Simulation summary

crystal  space group  theory  average volume per atom [Å3/atom]
N2H8AtCl  F-43m, no. 216  DFT-r2SCAN  12
BaYPt2  P4/mmm, no. 123  DFT-HSE06  24